Calculated properties

* CsHg₄P₂As (space group P4/mmm, tetragonal): SevenNet-0+D3(BJ) (machine-learned potential) volume 27.1 Å³/atom
* Sc₄Ir₂Au (space group R-3m, rhombohedral): BEEF-vdW density of states N(E) averaged over approximately EF ± 0.2 eV 0.552 states/eV per atom
* Ti2Ge (space group I4/mmm): rSCAN density of states N(E) averaged over approximately EF ± 0.2 eV 0.596 states/eV per atom, average Fermi velocity 2.329 10⁵ m/s
* Cu₂SnSb (space group R-3m, rhombohedral): DFT-PBEsol (remark: without LO-TO splitting) highest-frequency Γ mode without LO–TO splitting 166 cm-1
* Ni3InSn2 (space group R32): DFT-PBEsol (remark: doubtful) formation energy referenced to the P63/mmc phases of NiSn and NiIn -7.680 meV atom⁻¹
* HfGa2Al3 (space group P-4m2): DFT (r2SCAN) lattice parameter a 4.018 Å, unit cell dimension c 6.596 Å, density ρ 6.220 g/cc, average nearest-neighbour interatomic distance 2.623 Å
* corundum-type V2O3 (space group R-3c), +2.4% uniaxial strain along [0001], other dimensions held: DFT (r2SCAN) average nearest-neighbour interatomic distance 1.986 Å, shortest bond length from O to its first coordination sphere 1.986 Å, longest O–X distance (X = first-shell neighbor) 2.080 Å
* Ca₄TaNbN₆ (space group C2, monoclinic): DFT (r2SCAN) (remark: without LO-TO splitting) highest-frequency Γ mode without LO–TO splitting 657 cm-1
* Pd₃Cu₂ (space group R-3m, rhombohedral), at 8 GPa: EAM (force field) (remark: without LO-TO splitting) highest-frequency Γ mode without LO–TO splitting 254 cm-1
* Sn₃Si₂Ge (space group Imm2, orthorhombic), -0.5% biaxial strain in the (001) plane: GFN1-xTB (tight binding) softest optical mode frequency at q = 0 (negative if unstable) 23.01 cm-1
* LaAgOSe (space group P4/nmm, tetragonal): MS1 theoretical energy band gap 1.60 eV
* CaNiGe (space group P4/nmm, tetragonal): hybrid DFT (HSE06) (remark: without LO-TO splitting) highest-frequency Γ mode without LO–TO splitting 225 cm-1